Simulation summary

ScPd7P2 (space group I4/mmm), neutral P(Pd) (11-fold site), 30-atom cell, from the pure elements by N12 (remark: doubtful: it includes the strain energy of another functional's geometry) -> defect formation energy 1.54 eV